Simulation summary

rhombohedral Lu2Ir3Ga in R-3m, #166 | DFT-PBEsol | resistivity times mean free path, ρλ (in the basal plane) 17.65 10⁻¹⁶ Ω m² | resistivity times mean free path, ρλ (along c) 8.755 10⁻¹⁶ Ω m² | Poisson's ratio (Hill average) 0.322 | longitudinal speed of sound in a polycrystal 4.245 km/s | transverse speed of sound in a polycrystal 2.177 km/s | elastic Debye temperature 282.4 K
TaZrC in P3m1, on the lattice of HfZrC | DFT-PBEsol | resistivity times mean free path, ρλ (in the basal plane) 8.579 10⁻¹⁶ Ω m² | resistivity times mean free path, ρλ (along c) 8.242 10⁻¹⁶ Ω m²
face-centered cubic Ir, biaxially strained by +1.6% in the (111) plane, cell otherwise fixed | DFT-PBEsol | resistivity times mean free path, ρλ (in the basal plane) 3.724 10⁻¹⁶ Ω m² | resistivity times mean free path, ρλ (along c) 3.838 10⁻¹⁶ Ω m² | energy relative to the unstrained cell 20.22 meV/atom | mean in-plane stress, positive in tension 13.70 GPa
tetragonal TiIr2Au in P4/mmm, #123, keeping the TiIr2Cu lattice | DFT-r2SCAN | resistivity times mean free path, ρλ (in the basal plane) 9.528 10⁻¹⁶ Ω m² | resistivity times mean free path, ρλ (along c) 12.04 10⁻¹⁶ Ω m²
hexagonal Be2Ta in P6/mmm, #191 | DFT-r2SCAN | resistivity times mean free path, ρλ (in the basal plane) 21.18 10⁻¹⁶ Ω m² | resistivity times mean free path, ρλ (along c) 6.474 10⁻¹⁶ Ω m²
face-centered cubic Pd, (111) in-plane biaxial strain of -0.75% | DFT-PBEsol | resistivity times mean free path, ρλ (in the basal plane) 3.795 10⁻¹⁶ Ω m² | resistivity times mean free path, ρλ (along c) 4.397 10⁻¹⁶ Ω m² | energy relative to the unstrained cell 1.492 meV/atom | mean in-plane stress, positive in tension -2.380 GPa
rhombohedral MoV2C2 in R-3m, #166 | DFT-PBEsol | resistivity times mean free path, ρλ (in the basal plane) 6.940 10⁻¹⁶ Ω m² | resistivity times mean free path, ρλ (along c) 5.918 10⁻¹⁶ Ω m² | Poisson's ratio (Hill average) 0.270 | longitudinal speed of sound in a polycrystal 7.947 km/s | transverse speed of sound in a polycrystal 4.460 km/s | elastic Debye temperature 674.8 K
tetragonal HfTiLi2 in P4mm, #99 | DFT-PBEsol | resistivity times mean free path, ρλ (in the basal plane) 17.98 10⁻¹⁶ Ω m² | resistivity times mean free path, ρλ (along c) 14.93 10⁻¹⁶ Ω m²
tetragonal ScZrS in P4/nmm, #129 | DFT-PBEsol | resistivity times mean free path, ρλ (in the basal plane) 11.83 10⁻¹⁶ Ω m² | resistivity times mean free path, ρλ (along c) 41.85 10⁻¹⁶ Ω m² | Poisson's ratio (Hill average) 0.285 | longitudinal speed of sound in a polycrystal 5.468 km/s | transverse speed of sound in a polycrystal 3.000 km/s | elastic Debye temperature 369.6 K
tetragonal W2RhAl in I4/mmm, #139, keeping the W2RhCo lattice | DFT-r2SCAN | resistivity times mean free path, ρλ (in the basal plane) 7.325 10⁻¹⁶ Ω m² | resistivity times mean free path, ρλ (along c) 16.59 10⁻¹⁶ Ω m²
TaIr in P4/mmm | DFT-r2SCAN | resistivity times mean free path, ρλ (in the basal plane) 6.294 10⁻¹⁶ Ω m² | resistivity times mean free path, ρλ (along c) 6.794 10⁻¹⁶ Ω m²
tetragonal MoIr in P4/mmm, #123 | DFT (LDA) | resistivity times mean free path, ρλ (in the basal plane) 6.717 10⁻¹⁶ Ω m² | resistivity times mean free path, ρλ (along c) 8.448 10⁻¹⁶ Ω m²
hexagonal TiZnAl in P-6m2, #187 | DFT-r2SCAN | resistivity times mean free path, ρλ (in the basal plane) 42.80 10⁻¹⁶ Ω m² | resistivity times mean free path, ρλ (along c) 8.762 10⁻¹⁶ Ω m²
GaRh3 in I4/mmm | DFT-r2SCAN | resistivity times mean free path, ρλ (in the basal plane) 19.93 10⁻¹⁶ Ω m² | resistivity times mean free path, ρλ (along c) 21.64 10⁻¹⁶ Ω m²
LaY4Au in P4/mmm | DFT-PBEsol | resistivity times mean free path, ρλ (in the basal plane) 12.96 10⁻¹⁶ Ω m² | resistivity times mean free path, ρλ (along c) 16.67 10⁻¹⁶ Ω m² | Poisson's ratio (Hill average) 0.283 | longitudinal speed of sound in a polycrystal 3.422 km/s | transverse speed of sound in a polycrystal 1.883 km/s | elastic Debye temperature 204.0 K
Ca2AgGa in P4/mmm | DFT-PBEsol | resistivity times mean free path, ρλ (in the basal plane) 10.27 10⁻¹⁶ Ω m² | resistivity times mean free path, ρλ (along c) 11.59 10⁻¹⁶ Ω m² | Poisson's ratio (Hill average) 0.277 | longitudinal speed of sound in a polycrystal 4.035 km/s | transverse speed of sound in a polycrystal 2.242 km/s | elastic Debye temperature 258.4 K
BaMg2Cu in R3m | DFT-r2SCAN | resistivity times mean free path, ρλ (in the basal plane) 13.40 10⁻¹⁶ Ω m² | resistivity times mean free path, ρλ (along c) 22.75 10⁻¹⁶ Ω m²
trigonal Mg2Pd in P-3m1, #164 | DFT-PBEsol | resistivity times mean free path, ρλ (in the basal plane) 9.386 10⁻¹⁶ Ω m² | resistivity times mean free path, ρλ (along c) 9.963 10⁻¹⁶ Ω m² | Poisson's ratio (Hill average) 0.314 | longitudinal speed of sound in a polycrystal 4.716 km/s | transverse speed of sound in a polycrystal 2.457 km/s | elastic Debye temperature 317.4 K
Pt2Si in I4/mmm | MS-B86bl | resistivity times mean free path, ρλ (in the basal plane) 17.84 10⁻¹⁶ Ω m² | resistivity times mean free path, ρλ (along c) 6.158 10⁻¹⁶ Ω m²
rock-salt TiN in Fm-3m, +2.4% biaxial strain in the (111) plane | DFT-r2SCAN | resistivity times mean free path, ρλ (in the basal plane) 6.345 10⁻¹⁶ Ω m² | resistivity times mean free path, ρλ (along c) 5.890 10⁻¹⁶ Ω m² | energy relative to the unstrained cell 19.48 meV/atom | mean in-plane stress, positive in tension 13.33 GPa
tetragonal NbRh2Zn in I4/mmm, #139 | DFT-r2SCAN | resistivity times mean free path, ρλ (in the basal plane) 39.09 10⁻¹⁶ Ω m² | resistivity times mean free path, ρλ (along c) 5.833 10⁻¹⁶ Ω m²
trigonal Nb2VC3 in P-3m1, #164 | DFT-PBEsol | resistivity times mean free path, ρλ (in the basal plane) 8.606 10⁻¹⁶ Ω m² | resistivity times mean free path, ρλ (along c) 8.761 10⁻¹⁶ Ω m² | Poisson's ratio (Hill average) 0.231 | longitudinal speed of sound in a polycrystal 9.011 km/s | transverse speed of sound in a polycrystal 5.332 km/s | elastic Debye temperature 808.8 K
tetragonal Mg3AuAg2 in P4/mmm, #123 | DFT-PBEsol | resistivity times mean free path, ρλ (in the basal plane) 9.634 10⁻¹⁶ Ω m² | resistivity times mean free path, ρλ (along c) 10.62 10⁻¹⁶ Ω m² | Poisson's ratio (Hill average) 0.305 | longitudinal speed of sound in a polycrystal 4.053 km/s | transverse speed of sound in a polycrystal 2.148 km/s | elastic Debye temperature 275.1 K
tetragonal NbRh2Al in P4/mmm, #123, keeping the MoRh2Al lattice | DFT-r2SCAN | resistivity times mean free path, ρλ (in the basal plane) 7.975 10⁻¹⁶ Ω m² | resistivity times mean free path, ρλ (along c) 8.542 10⁻¹⁶ Ω m²
tetragonal LaScPd2 in P4/mmm, #123 | DFT-r2SCAN | resistivity times mean free path, ρλ (in the basal plane) 8.123 10⁻¹⁶ Ω m² | resistivity times mean free path, ρλ (along c) 10.81 10⁻¹⁶ Ω m²
hexagonal TaCuNi in P63/mmc, #194, keeping the TaIrNi lattice | DFT-PBEsol | resistivity times mean free path, ρλ (in the basal plane) 12.83 10⁻¹⁶ Ω m² | resistivity times mean free path, ρλ (along c) 6.307 10⁻¹⁶ Ω m²
tetragonal HfPdAl2 in P4/mmm, #123 | DFT-r2SCAN | resistivity times mean free path, ρλ (in the basal plane) 12.11 10⁻¹⁶ Ω m² | resistivity times mean free path, ρλ (along c) 11.94 10⁻¹⁶ Ω m²
tetragonal YScZn2 in P4/mmm, #123 | DFT-r2SCAN | resistivity times mean free path, ρλ (in the basal plane) 11.52 10⁻¹⁶ Ω m²
V2WRh in P4/mmm | DFT-PBEsol | resistivity times mean free path, ρλ (in the basal plane) 7.782 10⁻¹⁶ Ω m² | resistivity times mean free path, ρλ (along c) 10.50 10⁻¹⁶ Ω m² | Poisson's ratio (Hill average) 0.338 | longitudinal speed of sound in a polycrystal 5.679 km/s | transverse speed of sound in a polycrystal 2.812 km/s | elastic Debye temperature 391.9 K
tetragonal ScTiO in P4/nmm, #129 | DFT-PBEsol | resistivity times mean free path, ρλ (in the basal plane) 10.90 10⁻¹⁶ Ω m² | resistivity times mean free path, ρλ (along c) 16.15 10⁻¹⁶ Ω m² | Poisson's ratio (Hill average) 0.272 | longitudinal speed of sound in a polycrystal 7.636 km/s | transverse speed of sound in a polycrystal 4.272 km/s | elastic Debye temperature 602.9 K
HfAuAl in P-6m2 | r2SCAN+rVV10 | resistivity times mean free path, ρλ (in the basal plane) 16.19 10⁻¹⁶ Ω m² | resistivity times mean free path, ρλ (along c) 10.46 10⁻¹⁶ Ω m²
SrRhZn in P-6m2 | DFT-r2SCAN | resistivity times mean free path, ρλ (in the basal plane) 13.92 10⁻¹⁶ Ω m² | resistivity times mean free path, ρλ (along c) 37.60 10⁻¹⁶ Ω m²